First-principles data

crystal, symmetry, functional, result
Ga4AlP5, I-4m2, r²SCAN, "calculated direct gap E_g,dir 1.858 eV"
Sn5S2SeTe2, R-3m, PET-MAD-S 1.6 (machine-learned potential), minimum optical phonon frequency ω_min at the Γ point (imaginary modes negative) -64.94 cm-1